Crystal  Space group  Case  Method  Result
tetragonal Ag2 As1 K1 O4  I-42m, #121  uniaxially strained by -1.5% along [110]  PBE  energy relative to the unstrained cell 0.465 meV/atom; uniaxial stress, positive in tension -0.610 GPa
monoclinic Hf1 Se4 Zr1  C2/m, #12  uniaxially strained by -3% along [100]  PBE+D3(BJ)  energy relative to the unstrained cell 3.185 meV/atom; uniaxial stress, positive in tension -1.429 GPa
orthorhombic Al6 Nb4 Si3 Zn3  Pmm2, #25  (010) biaxial strain, ε = +2%  MACE-MPA-0 (machine-learned potential)  energy relative to the unstrained cell 8.222 meV/atom; mean in-plane stress, positive in tension 4.225 GPa
tetragonal Hf1 O4 Zr1  P-4m2, #115  (001) biaxial strain, ε = +0.5%  PBE  energy relative to the unstrained cell 0.978 meV/atom; mean in-plane stress, positive in tension 2.762 GPa